{"compound": "Cr + Se system (two neutral atoms in free space)", "system": "lowest-lying electronic state obtained", "method": "scalar-relativistic r2SCAN", "energy of the HOMO with the atoms 2 Å apart [eV]": -4.54}
{"compound": "Tc + Bi system (two neutral atoms in free space)", "system": "lowest-lying electronic state obtained", "method": "scalar-relativistic r2SCAN", "energy of the HOMO with the atoms 0.9 Å apart [eV]": -4.47, "energy of the HOMO with the atoms 1 Å apart [eV]": -3.88, "energy of the HOMO with the atoms 1.1 Å apart [eV]": -4.29, "energy of the HOMO with the atoms 1.2 Å apart [eV]": -4.13, "energy of the HOMO with the atoms 1.3 Å apart [eV]": -4.08, "energy of the HOMO with the atoms 1.4 Å apart [eV]": -3.87}